Computed values

Crystal & Space group & System & Method & Remark & Isotropic ⁶⁹Ga hyperfine coupling a [MHz] & Axial ⁶⁹Ga hyperfine coupling b (A∥ = a + 2b) [MHz] \\
\hline
GaN (gallium mononitride) & - & Fe–Mg complex ($\mathrm{Fe_{Ga}}$–$\mathrm{Mg_{Ga}}$), charge 0, spin 2, about Cs symmetry, nucleus: Ga with 4 N at 1.94 to 1.96 Å, 3.21 Å from the atom with the most spin, mean of 2 alike & PBEsol on HSE06 geometries & the isotropic part lacks core polarization & 13.0 & 1.70 \\
GaAs (gallium monoarsenide) & - & B–H complex ($\mathrm{B_{Ga}}$–$\mathrm{H_{i}}$), charge 0, spin 1/2, about C3v symmetry, nucleus: Ga with 4 As at 2.43 to 2.45 Å, 2.43 Å from the atom with the most spin, mean of 3 alike & r²SCAN on HSE06 geometries & the isotropic part lacks core polarization; in a test radical the isotropic part was over 25% off the all-electron value & -43.3 & 0.66 \\
β-Ga2O3 & C2/m & C on O's site next to Li on Ga's site, charge +1, spin 1/2, on the Ga site with 6 O at a mean 2.00 Å and the O site with 4 Ga at a mean 2.01 Å, about Cs symmetry, nucleus: Ga with 3 O at 1.83 to 1.84 Å and 1 C at 2.01 Å, 2.01 Å from the atom with the most spin & DD-PBE0 on HSE06 geometries & this charge is never the stable one; the isotropic part lacks core polarization & 388 & 18.5 \\
zinc-blende GaP & F-43m & P on Ga's site, charge -1, spin 1/2, about C3v symmetry, nucleus: Ga with 4 P at 2.36 Å, 7.77 Å from the atom with the most spin, mean of 6 alike & PBEsol on HSE06 geometries & the isotropic part lacks core polarization & 60.9 & 1.06 \\